First-principles data

At the r2SCAN level, hexagonal LaCo3Si2 (space group P6/mmm) shows an interband ε2 (3 eV) of 11 and an interband ε2 (5 eV) of 8.0.

According to r2SCAN+rVV10, rhombohedral Y8Si3Te4S (space group R-3m) has an interband ε2 (3 eV) of 7.5 and an interband ε2 (5 eV) of 9.3.

At the r2SCAN level, tetragonal HfTa2Si2 (space group P4/mbm) shows an interband ε2 (0.5 eV) of 48, an interband ε2 (0.75 eV) of 49, an interband ε2 (1 eV) of 41, an interband ε2 (1.25 eV) of 33, an interband ε2 (1.5 eV) of 29 and an interband ε2 (2 eV) of 24.

At the r2SCAN level, tetragonal Ca2Pd4Sn3Ge (space group P-4m2) shows an interband ε2 (3 eV) of 4.5 and an interband ε2 (5 eV) of 7.2.

According to r2SCAN, CaCuZn2 (space group Cmcm) has an interband ε2 (3 eV) of 12 and an interband ε2 (5 eV) of 2.8.

At the r2SCAN level, orthorhombic NaHg (space group Cmcm) shows an interband ε2 (3 eV) of 12 and an interband ε2 (5 eV) of 2.6.

According to r2SCAN, tetragonal TaV5Mo2 (space group I4/mmm) has an interband ε2 (0.5 eV) of 78, an interband ε2 (0.75 eV) of 43, an interband ε2 (1 eV) of 30, an interband ε2 (1.25 eV) of 25, an interband ε2 (1.5 eV) of 24 and an interband ε2 (2 eV) of 25.

At the r2SCAN level, monoclinic Ca8Mg2Ir (space group C2/m) shows an interband ε2 (0.5 eV) of 86, an interband ε2 (0.75 eV) of 43, an interband ε2 (1 eV) of 23, an interband ε2 (1.25 eV) of 15, an interband ε2 (1.5 eV) of 9.9 and an interband ε2 (2 eV) of 6.7.

At the r2SCAN+rVV10 level, tetragonal Ag4SnTe5 (space group I4/m) shows an interband ε2 (3 eV) of 12 and an interband ε2 (5 eV) of 6.1.

According to r2SCAN, rhombohedral PrAu3Al7 (space group R-3c) has an interband ε2 (0.5 eV) of 22, an interband ε2 (0.75 eV) of 19, an interband ε2 (1 eV) of 29, an interband ε2 (1.25 eV) of 32, an interband ε2 (1.5 eV) of 30 and an interband ε2 (2 eV) of 31.

According to r2SCAN, orthorhombic Mg3Ir8B6 (space group Fmmm) has an interband ε2 (3 eV) of 13 and an interband ε2 (5 eV) of 8.7.

At the r2SCAN level, orthorhombic BaPtZn3 (space group Imma) shows an interband ε2 (0.5 eV) of 78, an interband ε2 (0.75 eV) of 37, an interband ε2 (1 eV) of 22, an interband ε2 (1.25 eV) of 15, an interband ε2 (1.5 eV) of 15 and an interband ε2 (2 eV) of 12.